| Compound | System | Functional | Remark | Result |
|---|---|---|---|---|
| a-SiO₂ with an OH site density of 4.1 sites/nm² | reaction OH* + iPrOH → OiPr* + H2O (iPrOH = isopropanol), 1.45 nm² supercell | ωB97M-V//r²SCAN+rVV10 | not checked against measurements; one patch of a glass that a learned potential made; the gaseous product is hardly bound there; the slab has a lower form | reaction energy (from the separated reactants to the adsorbed products) -0.21 eV |
| cleavage of one H atom from adsorbed CH₃CH₂CH₂C to form CH₃CH₂CHC* and H* on the Sc/Si termination of ScSi(010) (axes chosen so that c < a < b) | - | RPBE//rev-vdW-DF2 | not checked against measurements; the program warned about an electronic state | reaction energy (each species adsorbed separately) -0.01 eV |
| Cu2O(100) with 5.6 bridging OH per nm² (a model of copper's native oxide) | reaction O-H* + MoO2Br2 → O-MoO2Br* + HBr, 1.43 nm² cell | optB88-vdW//r²SCAN+rVV10 | not checked against measurements | reaction energy (from the separated reactants to the adsorbed products) -0.95 eV; reaction energy (from the separated reactants to the separated products) -0.48 eV; desorption energy of the gaseous product 0.46 eV |
| the reaction CCCC* → 2 C2* on Si-terminated tetragonal MoSi2(112) | - | RPBE//rev-vdW-DF2 | not checked against measurements | reaction energy (each species adsorbed separately) 0.85 eV |
| hydroxylated h-La₂O₃(0001) with 10.0 OH nm⁻² | reaction OH* + aniline → NHPh* + H2O, 1.20 nm² supercell | ωB97M-V//r²SCAN+rVV10 | not checked against measurements; the slab has a lower form; the surface has many forms, and lower ones may exist | reaction energy (from the separated reactants to the adsorbed products) -0.64 eV; reaction energy (from the separated reactants to the separated products) 0.64 eV; desorption energy of the gaseous product 1.28 eV |
| AlN(0001) with 0.75 ML NH₂ + 0.25 ML NH₃ on the surface Al atoms | reaction N-H* + hexyne → N-(hexyne·H)* (hexyne = 3-hexyne), 1.00 nm² supercell | ωB97M-V//r²SCAN+rVV10 | not checked against measurements; the polar slab has an unscreened field | reaction energy (from the separated reactants to the adsorbed products, with the surface annealed) -0.33 eV |
| the reaction AlH2(acac)* → AlH2* + acac* on Ru(0001) | acac: acetylacetonate | RPBE//rev-vdW-DF2 | this method puts whole depositions too far uphill | reaction energy (each species adsorbed separately) 1.93 eV |
| surface reaction CH₃NCH_ads → CH₃N_ads + CH_ads at the Al/Ni-terminated (110) surface of NiAl | - | r²SCAN+rVV10//rev-vdW-DF2 | not checked against measurements | reaction energy (each species adsorbed separately) -0.17 eV |
| pristine Mo(110) | reaction Mo(PhEt)2 → C16H19Mo* + H* (by C-H scission; Mo(PhEt)2 = bis(ethylbenzene)molybdenum) at a full inhibitor layer of ethanol (bound by EtOH → C2H5O* + ½ H2; 5.9 per nm²), 1.54 nm² supercell | rev-vdW-DF2//r²SCAN+rVV10 | not checked against measurements | reaction energy (from the separated reactants to the adsorbed products) -0.09 eV |
| reaction HMe-amd* → Me-amd* + H* on Ni-terminated δ-Ni2Si(100) (axes b < a < c) | HMe-amd: N,N'-dimethylacetamidine, Me-amd: N,N'-dimethylacetamidinate | RPBE//rev-vdW-DF2 | not checked against measurements | reaction energy (each species adsorbed separately) 0.09 eV |
| Cl-covered Rh(111) (6.0 Cl atoms per nm² on the terrace) | etch step *RhCl2 + *Cl → RhCl3(g) (the Rh is an adatom, and takes Cl from the terrace), 0.99 nm² surface cell | rev-vdW-DF2//r²SCAN+rVV10 | not checked against measurements; another form of the site takes a further ligand with no barrier; its electronic state is in doubt; r2SCAN+rVV10's magnetism here may be an artefact | reaction energy (to the adsorbed products, before desorption) -0.07 eV; reaction energy (to the adsorbed product in its lowest form found) -0.14 eV |
| a-HfO₂ with an OH site density of 6.7 sites/nm² | reaction O-H* + HfCl4 → O-HfCl3* + HCl at a full inhibitor layer of butanethiol (bound by BuSH + OH* → C4H9S* + H2O; 3.3 per nm²), less one molecule per cell,, 1.19 nm² supercell | rev-vdW-DF2//r²SCAN+rVV10 | not checked against measurements; one patch of a glass that a learned potential made; the separated products may be too high | reaction energy (from the separated reactants to the separated products) -0.54 eV |
| Si(001)-(2×1):H surface, apart from the reacting sites | reaction Br* + H* → HBr(g) (recombinative desorption) at facing atoms of two dimer rows (Ge-Br and Ge-H), 2.36 nm² surface cell | r²SCAN+rVV10 | not checked against measurements; a state with two lone dangling bonds may have a lower, spin-polarized form | reaction energy (to the separated products) 2.63 eV |
| β-Si₃N₄(0001) with mixed OH/NH termination (6.0 and 6.0 groups per nm², respectively) | reaction O-H* + HfCpCl3 → O-HfCl3* + CpH (HfCpCl3 = trichloro(cyclopentadienyl)hafnium), 1.50 nm² supercell | r²SCAN+rVV10 | not checked against measurements; the slab has a lower form | reaction energy (from the separated reactants to the adsorbed products) -0.48 eV; reaction energy (from the separated reactants to the separated products) 0.12 eV; desorption energy of the gaseous product 0.61 eV |
| a-Al₂O₃ with an OH site density of 7.2 sites/nm² | reaction [C2H3O2]* + Mo(MeCp)(CO)2(NO) → [C2H3O2]Mo(MeCp)(CO)(NO)* + CO (Mo(MeCp)(CO)2(NO) = dicarbonyl(methylcyclopentadienyl)(nitrosyl)molybdenum) at a full inhibitor layer of acetic acid (bound by AcOH + OH* → C2H3O2* + H2O; 5.4 per nm²), 1.11 nm² supercell | ωB97M-V//r²SCAN+rVV10 | not checked against measurements; one patch of a glass that a learned potential made; the reference layer relaxed to a lower form; the slab has a lower form | reaction energy (from the separated reactants to the adsorbed products) 0.20 eV; reaction energy (from the separated reactants to the separated products) 0.34 eV |
| bare W(110) | reaction [C3H7O]* + HfCl4 → Cl* + [C3H7O]HfCl3 at a full inhibitor layer of isopropanol (bound by iPrOH → C3H7O* + ½ H2; 4.0 per nm²), 1.48 nm² cell | rev-vdW-DF2//r²SCAN+rVV10 | not checked against measurements | reaction energy (from the separated reactants to the adsorbed products) -0.90 eV |
| reaction IrCp(CO)* → Ir(Cp)* + CO* on Ir(211) | - | optB88-vdW//rev-vdW-DF2 | this method puts whole depositions too far uphill | reaction energy (each species adsorbed separately) -0.46 eV |
| pristine Co(0001) | reaction MoOCl4 → MoCl4* + O*, 0.84 nm² supercell | RPBE//r²SCAN+rVV10 | not checked against measurements; other bonds change too; the path was followed in a higher electronic state | reaction energy (from the separated reactants to the adsorbed products, with the surface annealed) -1.02 eV |
| CH₂CH* → C₂H₂* + H* on Pt(111) | - | RPBE//rev-vdW-DF2 | not checked against measurements | reaction energy (each species adsorbed separately) 0.11 eV |
| conversion of surface-bound Sc(C5H5)2Cl and Al(CH₃)₂Cl into surface-bound Sc(C5H5)2 and Al(CH₃)₂Cl₂ on the Al₃Sc(111) slab with mixed Al/Sc termination | - | r²SCAN+rVV10//rev-vdW-DF2 | this method puts whole depositions too far uphill | reaction energy (each species adsorbed separately) 0.43 eV |
| bare (100) face of TiN | reaction Ru(tmm)(CO)3 → Ru(tmm)(CO)2* + CO* (Ru(tmm)(CO)3 = tricarbonyl(trimethylenemethane)ruthenium) at a full inhibitor layer of trimethoxy(propyl)silane (bound by Si(nPr)(OMe)3 → SiC5H13O2* + CH3O*; 1.7 per nm²), 1.78 nm² supercell | rev-vdW-DF2//r²SCAN+rVV10 | not checked against measurements | reaction energy (from the separated reactants to the adsorbed products) 0.39 eV |
| surface reaction Ni(CH₃NC(CH₃)NCH₂)_ads → Ni_ads + CH₃NC(CH₃)NCH₂_ads on Ni(111) | - | optB88-vdW//rev-vdW-DF2 | this method puts whole depositions too far uphill | reaction energy (each species adsorbed separately) 0.13 eV |
| otherwise clean Si(001)-2×1, with one Sn atom just under the site | reaction Cl* + H* → HCl(g) (recombinative desorption) at the two atoms of one dimer (Si-Cl and Si-H), 2.36 nm² cell | r²SCAN+rVV10 | not checked against measurements | reaction energy (to the separated products) 2.87 eV; reaction energy (to the adsorbed products, before desorption) 2.58 eV; desorption energy of the gaseous product 0.29 eV |
| SiCl₂OCH(CH₂N(CH₃)₂)(CH₃)* → SiClOCH(CH₂N(CH₃)₂)(CH₃)* + Cl* on the Ni/Si-terminated NiSi(111) surface | - | rev-vdW-DF2 | not checked against measurements | reaction energy (each species adsorbed separately) -0.58 eV |
| amorphous TiO2 with 4.1 OH per nm², carrying the product of Mo(CO)6 → Mo(CO)5* + CO | reaction Mo(CO)5* + H2 → Mo(CO)4(H2)* + CO, 1.46 nm² cell | optB88-vdW//r²SCAN+rVV10 | not checked against measurements; one patch of a glass that a learned potential made | reaction energy (from the separated reactants to the adsorbed products) 0.75 eV; reaction energy (from the separated reactants to the separated products) 0.95 eV; desorption energy of the gaseous product 0.20 eV |
| Si(110), with one H on each top Si atom | reaction Si-H* + SiH3Me → Si-SiH2Me* + H2 (SiH3Me = methylsilane), 1.25 nm² cell | r²SCAN+rVV10 | not checked against measurements | reaction energy (from the separated reactants to the adsorbed products) -0.07 eV; reaction energy (from the separated reactants to the separated products) -0.04 eV; desorption energy of the gaseous product 0.03 eV |
| a-Hf₂Si₂O₅N₂ | reaction Hf-O + HF → Hf-F + H-O of one molecule with one Hf-O bond, 2-bond average, typical sites | rev-vdW-DF2 on r²SCAN+rVV10 geometries | the same calculation in r2SCAN+rVV10 missed its lab check on reaction energies; a learned potential made the glass; the search is unsure in glasses with a metal; many such bonds gave no path; at some sites the attacked bond doesn't fully break | reaction energy (from the free gas and the empty glass, negative if favourable) 0.06 eV |
| a-Ta₂O₅ with an OH site density of 4.7 sites/nm² | reaction O-H* + Ru(EtCp)2 → O-Ru(EtCp)* + EtCpH (Ru(EtCp)2 = bis(ethylcyclopentadienyl)ruthenium) at a full inhibitor layer of butanethiol (bound by BuSH + OH* → C4H9S* + H2O; 3.1 per nm²), 1.27 nm² supercell | ωB97M-V//r²SCAN+rVV10 | not checked against measurements; one patch of a glass that a learned potential made; the separated products may be too high; the slab has a lower form | reaction energy (from the separated reactants to the separated products) 1.09 eV |
| the reaction CH2CHCHC* → CHCHCHC* + H* on Al/Ir-terminated IrAl(110) | - | RPBE//rev-vdW-DF2 | not checked against measurements | reaction energy (each species adsorbed separately) -0.07 eV |
| biaxially strained (−1.5%) clean Si(001)-(2×1) | reaction Al (adatom) + Si (top layer) → Al (top layer) + Si (adatom) (an adatom's exchange into the top layer), 2.29 nm² surface cell | rev-vdW-DF2//r²SCAN+rVV10 | not checked against measurements | reaction energy 0.50 eV; reaction energy (to the product, at the best site found) 0.17 eV |
| clean monoclinic ZrO₂(-111) surface | etch step HCl(g) → Cl (on 1 Zr) + H (on 1 O) (HCl splitting its H-Cl bond, starting over Zr and O), 1.33 nm² surface cell | r²SCAN+rVV10 | not checked against measurements | reaction energy (from the separated reactants to the product) -2.06 eV |
| bare TiSi₂(001) in the C54 phase | reaction [C6H6N]* + HfCl4 → Cl* + [C6H6N]HfCl3 at a full inhibitor layer of aniline (bound by aniline → C6H6N* + H*; 4.5 per nm²), 1.57 nm² supercell | r²SCAN+rVV10 | not checked against measurements; the slab has a lower form | reaction energy (from the separated reactants to the separated products) 0.93 eV |